[r2SCAN+SOC] MgZrGa2 (P4/mmm): density of states N(E) averaged over approximately EF ± 0.4 eV = 0.296 states/eV per atom
[r2SCAN+D3(BJ)] Sn2Si5C6Ge (P1), neutral Ge interstitial, 28-atom cell: density of states N(E) averaged over approximately EF ± 0.4 eV = 0.123 states/eV per atom
[LDA] hexagonal Al2PdPtZr2 (P-6m2, #187): density of states N(E) averaged over approximately EF ± 0.4 eV = 0.623 states/eV per atom
[r2SCAN] tetragonal AlPd6Mo (P4/mmm, #123): density of states N(E) averaged over approximately EF ± 0.4 eV = 0.531 states/eV per atom, near-EF spin polarization = 37.57 %, largest atomic spin magnetic moment = 0.957 Bohr magnetons
[vdW-DF2] TaSn3S6Se2 (Pm): density of states N(E) averaged over approximately EF ± 0.4 eV = 0.182 states/eV per atom
[HSE06] trigonal Pb2Ti6O (P-3m1, #164), Bi substituting for Pb (Bi_Pb), sublattice concentration 1/6: density of states N(E) averaged over approximately EF ± 0.4 eV = 0.623 states/eV per atom
[r2SCAN+D3(BJ)-ATM] rhombohedral Pd4Yb3 (R-3, #148), neutral Pd vacancy (V_Pd) (site 1 of 3), 28 atoms/cell: density of states N(E) averaged over approximately EF ± 0.4 eV = 7.167 states/eV per atom
[PBEsol] rhombohedral Ni3Fe5 (R3m, #160), Mo substituting for Fe (Mo_Fe) (site 2 of 5), dopant: Mo, 5%: density of states N(E) averaged over approximately EF ± 0.4 eV = 1.345 states/eV per atom, near-EF spin polarization = -16.34 %, net spin magnetic moment per cell = 48.38 Bohr magnetons, largest atomic spin magnetic moment = 2.413 Bohr magnetons
[MS-B86bl] rhombohedral AlCu2Pt2 (R-3m, #166): density of states N(E) averaged over approximately EF ± 0.4 eV = 0.583 states/eV per atom
[vdW-DF3-opt2] α-MoB2 (P6/mmm, #191), N substituting for B (N_B), dopant: N, 6.25%: density of states N(E) averaged over approximately EF ± 0.4 eV = 0.420 states/eV per atom
[PBEsol] MoFe4Rh (F-43m) (remark: doubtful): density of states N(E) averaged over approximately EF ± 0.4 eV = 0.997 states/eV per atom, near-EF spin polarization = 12.27 %, largest atomic spin magnetic moment = 1.557 Bohr magnetons
[r2SCAN] monoclinic Nb9Ta2 (C2/m, #12), neutral Nb vacancy (V_Nb) (site 4 of 5), 33 atoms/cell: density of states N(E) averaged over approximately EF ± 0.4 eV = 1.304 states/eV per atom
[PBEsol] hexagonal InNi2Co2Sb (P-6m2, #187), neutral In vacancy (V_In), 36 atoms/cell (remark: not the ground state): density of states N(E) averaged over approximately EF ± 0.4 eV = 1.149 states/eV per atom, near-EF spin polarization = -50.09 %, largest atomic spin magnetic moment = 1.269 Bohr magnetons
[HSE06] tetragonal AgAu12Pt3 (P4/mmm, #123), Zn substituting for Au (Zn_Au) (site 4 of 5), sublattice concentration 1/24: density of states N(E) averaged over approximately EF ± 0.4 eV = 0.242 states/eV per atom
[PBEsol] cubic Fe3O4 (Fd-3m, #227), Mo substituting for Fe (Mo_Fe) (4-fold site), sublattice concentration 1/12: density of states N(E) averaged over approximately EF ± 0.4 eV = 0.735 states/eV per atom, near-EF spin polarization = -48.70 %, net spin magnetic moment per cell = 47.71 Bohr magnetons, largest atomic spin magnetic moment = 3.638 Bohr magnetons
[LDA] Hf3PAs (Cmcm): density of states N(E) averaged over approximately EF ± 0.4 eV = 0.561 states/eV per atom
[HISS] tetragonal V3B2 (P4/mbm, #127): density of states N(E) averaged over approximately EF ± 0.4 eV = 0.227 states/eV per atom
[HSE06] cubic ZnMn4Ta (F-43m, #216), neutral Zn antisite on the Ta site (Zn_Ta), 24 atoms/cell (remark: doubtful): density of states N(E) averaged over approximately EF ± 0.4 eV = 0.532 states/eV per atom, net spin magnetic moment per cell = 38.92 Bohr magnetons, largest atomic spin magnetic moment = 3.142 Bohr magnetons
[mBEEF] tetragonal AlFe2B2 (P4/mbm, #127), Cd substituting for Al (Cd_Al), sublattice concentration 1/6: density of states N(E) averaged over approximately EF ± 0.4 eV = 0.224 states/eV per atom, near-EF spin polarization = 12.75 %, net spin magnetic moment per cell = 16.91 Bohr magnetons, largest atomic spin magnetic moment = 1.518 Bohr magnetons
[HSEsol] Ba4Ag2Ga (R-3m), neutral Ba vacancy (13-fold site), 28-atom cell: density of states N(E) averaged over approximately EF ± 0.4 eV = 0.722 states/eV per atom
[HSE06] tetragonal SnLaSe (I4/mmm, #139): density of states N(E) averaged over approximately EF ± 0.4 eV = 0.378 states/eV per atom
[vdW-DF-cx] orthorhombic Pd6Sc3InLuY (Imm2, #44): density of states N(E) averaged over approximately EF ± 0.4 eV = 0.604 states/eV per atom
[PBEsol] monoclinic AlIn2 (C2/c, #15) (remark: doubtful): density of states N(E) averaged over approximately EF ± 0.4 eV = 0.410 states/eV per atom
[BEEF-vdW] tetragonal Nb3Te2 (I4/mmm, #139), P substituting for Te (P_Te), sublattice concentration 1/10: density of states N(E) averaged over approximately EF ± 0.4 eV = 0.590 states/eV per atom
[r2SCAN+SOC] Ta2WMoSe8 (P3m1), S substituting for Se (site 1 of 8), 1 in 24: density of states N(E) averaged over approximately EF ± 0.4 eV = 0.326 states/eV per atom
[r2SCAN] cubic InCoMn2 (F-43m, #216), Zn substituting for Co (Zn_Co), sublattice concentration 1/8 (remark: doubtful): density of states N(E) averaged over approximately EF ± 0.4 eV = 0.442 states/eV per atom, near-EF spin polarization = 16.05 %, net spin magnetic moment per cell = 12.63 Bohr magnetons, largest atomic spin magnetic moment = 3.898 Bohr magnetons
[PBEsol] monoclinic Nb8Ta3 (C2/m, #12), neutral Nb vacancy (V_Nb) (next to 7 Nb and 1 Ta), 33 atoms/cell: density of states N(E) averaged over approximately EF ± 0.4 eV = 1.317 states/eV per atom
[r2SCAN] orthorhombic Al8CuPt2Ir (C222, #21), neutral Al antisite on the Pt site (Al_Pt) (next to 8 Al and 2 Ir), 36 atoms/cell: density of states N(E) averaged over approximately EF ± 0.4 eV = 0.380 states/eV per atom
[PBEsol] monoclinic Au4Ta (C2/m, #12), neutral Au vacancy (V_Au) (site 2 of 2), 30 atoms/cell: density of states N(E) averaged over approximately EF ± 0.4 eV = 0.651 states/eV per atom
[PBEsol] orthorhombic Al2AgMgSr (Imm2, #44), neutral Sr vacancy (V_Sr), 25 atoms/cell: density of states N(E) averaged over approximately EF ± 0.4 eV = 0.519 states/eV per atom
[r2SCAN] orthorhombic Pd6MoTi (Pmm2, #25), neutral Mo vacancy (V_Mo), 32 atoms/cell: density of states N(E) averaged over approximately EF ± 0.4 eV = 0.620 states/eV per atom
[BEEF-vdW] rhombohedral YLaAsSb (R3m, #160), neutral Sb interstitial (Sb_i), 28 atoms/cell: density of states N(E) averaged over approximately EF ± 0.4 eV = 0.271 states/eV per atom